First-principles data

r2SCAN+rVV10//rev-vdW-DF2 gives an adlayer of CHC on Si-terminated NbSi2(10-12) (1.53 nm² cell) (remark: not checked against measurements; the surface itself rearranges) an average formation energy per adsorbate with respect to CH4 and H2 gases, 6.5 adsorbates/nm² of 3.17 eV, an average formation energy per adsorbate with respect to CH4 and H2 gases, 7.8 adsorbates/nm² of 3.31 eV and an average formation energy per adsorbate with respect to CH4 and H2 gases, 9.1 adsorbates/nm² of 3.40 eV.
r2SCAN+rVV10//rev-vdW-DF2 gives a layer of Me-amd* on Ru(0001) (1.02 nm² cell, Me-amd: N,N'-dimethylacetamidinate) (remark: not checked against measurements) a coverage-dependent average formation energy per adsorbate, θ = 1.0 nm⁻², relative to CH4, NH3 and H2 in the gas phase of 2.87 eV, a coverage-dependent average formation energy per adsorbate, θ = 2.0 nm⁻², relative to CH4, NH3 and H2 in the gas phase of 3.02 eV, a coverage-dependent average formation energy per adsorbate, θ = 2.9 nm⁻², relative to CH4, NH3 and H2 in the gas phase of 3.17 eV and a coverage-dependent average formation energy per adsorbate, θ = 3.9 nm⁻², relative to CH4, NH3 and H2 in the gas phase of 3.34 eV.
rev-vdW-DF2 predicts that an adlayer of MoCp on Mo(111) (surface cell area 1.55 nm²) (remark: not checked against measurements; at best metastable in rev-vdW-DF2; a forced packing, past saturation) has an integral formation energy per adsorbate at 5.8 nm⁻², Mo(s)/CH4(g)/H2(g) references of 5.68 eV.
r2SCAN+rVV10//rev-vdW-DF2 predicts that an adlayer of Cp on Sc/Si-terminated ScSi(010) (axes c < a < b) (surface cell area 1.6 nm²) (remark: not checked against measurements; a forced packing, past saturation) has an average formation energy per adsorbate with respect to CH4 and H2 gases, 5.6 adsorbates/nm² of 6.01 eV.